Computed values

compound  symmetry  method  remark  total magnetic moment per atom [μ_B/atom]
SrPb2(PF6)F5  P1  DFT (LDA)  -  0.00
Hf$_{9}$Os$_{7}$Hg$_{2}$Sb$_{2}$  P4mm  r2SCAN+rVV10  -  0.00
FeNi$_{3}$B$_{5}$  Cmcm  DFT-r2SCAN  -  0.00
BaMoAl4Ge2  P4/mmm  DFT-r2SCAN  -  0.00
LiTm$_{2}$Mg$_{2}$Re  P4/mmm  DFT-r2SCAN  4f moments left out  0.00
RbCrCl$_{3}$  I4/mcm  r2SCAN+U  -  0.80
Mn$_{9}$Be$_{5}$Si$_{13}$  I4mm  DFT-r2SCAN  the magnetic order is undecided  0.02
Ba$_{2}$Gd$_{2}$O$_{5}$  R$\bar{3}$m  DFT-r2SCAN  -  0.00
hexagonal tripotassium antimonide  -  r2SCAN+rVV10  -  0.00
Pt3Ag3In8Al4  P4/mmm  DFT-r2SCAN  -  0.00
K$_{3}$As$_{2}$F$_{9}$  R32  r2SCAN+rVV10  -  0.00
MgTi2I6  R-3m  r2SCAN+rVV10  the magnetic order is undecided  0.00
K$_{3}$Cu$_{2}$F$_{7}$  I4/mmm  DFT-r2SCAN  -  0.00
BaSn$_{2}$  P$\bar{3}$m1  DFT-PBE  -  0.00
CaCuAl$_{2}$  Cmcm  DFT-r2SCAN  -  0.00
AuSi2P3  Imm2  DFT-r2SCAN  -  0.00
orthorhombic strontium iron arsenide  -  DFT-PBE  -  0.00
TbCoO3  Pnma  DFT-PBE  4f moments left out  0.00
Ba$_{2}$MgO$_{3}$  Cmc2$_{1}$  DFT-r2SCAN  -  0.00
ScVNiB$_{6}$  Pmma  DFT-r2SCAN  -  0.00
Li$_{3}$V$_{2}$B$_{6}$  P$\bar{6}$m2  DFT-r2SCAN  -  0.00
Li$_{2}$VO$_{2}$(PO$_{4}$)  Pna2$_{1}$  r2SCAN+U  -  0.00
Bi2MoO6  Pca21  r2SCAN+U  -  0.00
TlC$_{19}$F$_{5}$  P3  r2SCAN+rVV10  -  0.00
Ba$_{2}$LuUO$_{6}$  Fm$\bar{3}$m  DFT-r2SCAN  -  0.00
Li$_{2}$SrMgP$_{2}$  P3m1  DFT-r2SCAN  -  0.00
SrIrSi  P4/nmm  DFT-r2SCAN  -  0.00
Sc$_{3}$MgN  Pm$\bar{3}$m  DFT-PBE  -  0.00
UNiAs  P6$_{3}$/mmc  DFT-r2SCAN  -  0.00
LaAgAs$_{2}$  P4/nmm  r2SCAN+rVV10  -  0.00
Ca2Lu2Si2O  I4/mmm  DFT-r2SCAN  -  0.00
TmPdGa  Pnma  DFT-PBE  4f moments left out  0.00